Calculated properties

[r²SCAN+rVV10] TiF4 on amorphous HfO2 with 6.7 OH/nm², adsorbed without dissociation, 0.84/nm² (remark: partly dissociated, with a bond stretched by over 18%; one small patch, and a learned potential made the glass; a bond of the surface opens): shortest bond from adsorbate F to surface Hf = 2.08 Å, shortest bond from adsorbate Ti to surface O = 1.98 Å, shortest hydrogen bond (O-H···F, from the surface's H to the acceptor) = 1.69 Å, largest change in Ti-F bond length on adsorption = 0.327 Å